{"formula": "TiSiC2", "sg": "P3m1", "xc": "DFT-PBE", "volume per atom [Å³/atom]": 12}